YbHg2 (space group P6/mmm) by phonons alone in PBEsol, at 300 K -> electron MFP at 300 K 7.1 nm
ScRhPd4H4 (space group Cmmm) by phonons alone in PBEsol, at 300 K -> electron MFP at 300 K 7.3 nm
La3AlCl3 (space group Pm-3m) by phonons alone in PBEsol, at 300 K -> electron MFP at 300 K 18.4 nm
MAX-phase V2GaC by phonons alone in r2SCAN, at 300 K -> electron MFP at 300 K 5.8 nm
ZrGe (zirconium monogermanide) (space group Pnma) by phonons alone in PBEsol, at 300 K -> electron MFP at 300 K 18.5 nm
KCo2As2 (space group I4/mmm) by phonons alone in PBEsol, at 300 K -> electron MFP at 300 K 10.2 nm
HfZr2N3 (space group R-3m) by phonons alone in PBEsol, at 300 K -> electron MFP at 300 K 5.1 nm
tetradymite-type Hf2PTe2 by phonons alone in PBEsol, at 300 K -> electron MFP at 300 K 6.2 nm
SrPdP (space group P-6m2) by phonons alone in PBEsol, at 300 K -> electron MFP at 300 K 6.9 nm
CsLaHg2Cd2 (space group P-3m1) by phonons alone in PBEsol, at 300 K -> electron MFP at 300 K 4.6 nm
LaInSb2 (space group Cmcm) by phonons alone in PBEsol, at 300 K -> electron MFP at 300 K 9.7 nm
ScIrBi (space group F-43m) by phonons alone in PBEsol, at 300 K -> electron MFP at 300 K 4.4 nm